DFT results

We ran DFT (LDA) on Ru3Co (Pmm2) (using the Ru3Ir cell parameters) and found that its D(E) averaged from about 0.2 eV below to about 0.2 eV above EF is 1.151 states/eV per atom, its spin polarization around the Fermi energy is 2.45 % and its largest local magnetic moment (spin contribution) is 0.258 μ_B.
We ran PET-OMat-S (machine-learned potential) on Cu4Al3 (C2/m) ((001)-plane biaxial strain: -1%) and found that its average volume per atom is 13.1 Å^3/atom.
We ran DFT-PBEsol on Sn3Ge3Si2 (Pmm2) (-1% uniaxial strain along [010]) and found that its average volume per atom is 26.1 Å^3/atom.
We ran DFT-r2SCAN on gallium monoarsenide (GaAs) (uniaxial [111] strain of +2%) and found that its E_strained − E_unstrained is 3.915 meV atom⁻¹ and its uniaxial stress σ (positive in tension) is 2.744 GPa.